DFT results

isolated Zn adatom on Al(111) | DFT-PBEsol (remark: the same calculation in r2SCAN+rVV10 missed its lab check on barriers) | hopping barrier along the easiest diffusion direction 0.054 eV
a single Pb adatom on Cu(100) | RPBE (remark: the same calculation in r2SCAN+rVV10 missed its lab check on barriers) | hopping barrier along the easiest diffusion direction 0.309 eV